{"compound": "(001) epsilon-iron monosilicide surface", "system": "8.8 Å slab", "method": "DFT-PBEsol", "remark": "doubtful", "mean distance to the closest neighbouring atom [Å]": 2.283, "z_max − z_min of the slab's atomic positions [Å]": 7.367, "minimum interatomic distance [Å]": 2.260}
{"compound": "(100) monoclinic Te5Se surface", "space_group": "P2", "system": "11.6 Å slab", "method": "DFT-PBE", "mean distance to the closest neighbouring atom [Å]": 2.707, "z_max − z_min of the slab's atomic positions [Å]": 10.38, "minimum interatomic distance [Å]": 2.612}